Calculated properties

alpha-LiH₂N (I4̄, tetragonal) (under 4 GPa pressure) was studied in DFT-PBEsol, where its frequency of the lowest Γ-point optical mode (negative values denote imaginary frequencies) equals 126.8 cm^-1, its average ε∞ equals 2.967, its polarization-averaged long-wavelength refractive index equals 1.722 and its birefringence Δn (ne − no) equals 0.031.
P (phosphorus) (Cmce, orthorhombic) (under 1 GPa pressure) was studied in PBE+D3(BJ), where its maximum first-shell bond length around phosphorus equals 2.250 Å and its volumetric strain equals -3.593 %.
Within DFT-PBE, In₅N₂Sb₃ (I4̄m2, tetragonal) ((001) biaxial strain, ε = +1.6%) is found to have a cell volume per atom of 27 Å^3/atom.
Y₃Ir₂Ga₂Sb₂ (C2/m, monoclinic) was studied in DFT-PBEsol, where its minimum first-shell coordination distance d_min of Ga equals 2.504 Å and its maximum first-shell bond length around gallium equals 2.504 Å.
Hf2Zr3CN4 (R-3m) (+0.5% biaxial strain in the (0001) plane) was studied in DFT-r2SCAN, where its a equals 3.258 Å, its c-axis lattice parameter equals 39.53 Å, its crystal density equals 9.582 g cm⁻³, its mean NN distance equals 2.290 Å, its minimum first-shell coordination distance d_min of N equals 2.285 Å and its maximum first-shell bond length around nitrogen equals 2.310 Å.
SnSi₇C₈ (Pm, monoclinic) (sheared by +2.25% between the [010] and [001] axes) was studied in PET-MAD-S 1.6 (machine-learned potential), where its elastic strain energy equals 2.276 meV per atom and its σ_shear equals 2.992 GPa.
Within DFT-PBEsol, Mg₆SSe₃Te₂ (P3m1, trigonal) is found to have a calculated Eg^dir of 1.504 eV.
Within DFT-PBE, NaLiNb2O6 (R3) (+1% biaxial strain in the (0001) plane) is found to have a conduction-band effective mass of 1.16 m_e.
HfNiSi₂ (Pmn2₁, orthorhombic) ((001) biaxial strain, ε = +2.25%) was studied in DFT-r2SCAN, where its average DOS within approximately ±0.2 eV of the Fermi level equals 0.276 states/eV per atom.
In₃Al₃P₅As (Pmm2, orthorhombic) was studied in MACE-MPA-0 (machine-learned potential), where its Debye characteristic temperature from elastic data equals 359.2 K.
Within optB86b-vdW, TiSnS₄ (P3̄m1, trigonal) (remark: without LO-TO splitting) is found to have an ω_max(Γ) of 366 cm^-1.
KGdIr₂Se₆ (P4/mmm, tetragonal) was studied in PET-OMat-S (machine-learned potential), where its cell volume per atom equals 24 Å^3/atom.
CsRb₃F₂Br₂ (I4/mmm, tetragonal) was studied in SevenNet-0 (machine-learned potential), where its cell volume per atom equals 36 Å^3/atom.
AlB3N2As2 (Pmm2) was studied in HSE06@PBE, where its calculated Eg^dir equals 1.703 eV.
Within PET-OMat-S+D3(BJ) (machine-learned potential), Ga₈TeSe₇ (P3m1, trigonal) (remark: without LO-TO splitting) is found to have an ω_max(Γ) of 296 cm^-1.
Within DFT-PBEsol, LiAgIn₂S₄ (I4̄, tetragonal) is found to have a directionally averaged hole effective mass (harmonic mean) of 0.451 m_e.
Within GFN1-xTB (tight binding), In₃PAs₂ (P3m1, trigonal) (+2% [0001] uniaxial strain, lateral dimensions fixed) is found to have a frequency of the lowest Γ-point optical mode (negative values denote imaginary frequencies) of 24.11 cm^-1.
Y₂NiB₁₀ (Pbam, orthorhombic) was studied in DFT-PBE, where its cell volume per atom equals 10 Å^3/atom.
Sr₂ZrTiO₆ (P4/mmm, tetragonal) was studied in SevenNet-0 (machine-learned potential), where its frequency of the lowest Γ-point optical mode (negative values denote imaginary frequencies) equals -272.5 cm^-1.
RePtSb (F4̄3m, cubic) was studied in DFT (LDA) (remark: doubtful), where its cell volume per atom equals 19 Å^3/atom.
Within DFT-r2SCAN, NaMgAs (P4/nmm, tetragonal) is found to have an isotropic shear modulus μ (Hill approximation) of 22.71 GPa, a Hill-averaged Young's modulus of 56.44 GPa, an elastic stiffness constant C11 of 84.46 GPa, an elastic stiffness constant C12 of 4.86 GPa and an elastic stiffness constant C13 of 20.35 GPa.
RuPt₂NiSi₂ (R3̄m, rhombohedral) was studied in DFT-PBE, where its average DOS within approximately ±0.2 eV of the Fermi level equals 0.892 states/eV per atom.
Ag₃Bi₂SbTe₆ (P3̄m1, trigonal) was studied in SevenNet-l3i5 (machine-learned potential), where its frequency of the lowest Γ-point optical mode (negative values denote imaginary frequencies) equals -31.30 cm^-1.
Within GW (G₀W₀@LDA), SiGe (P-6m2) is found to have a calculated energy gap of 0.7 eV. Measurements on Si0.5Ge0.5 (alloy, amorphous) find an optical gap of 1.43 eV (film, hydrogenated a-Si,Ge:H, about 50 at.% Ge, magnetron sputtered, Tauc plot).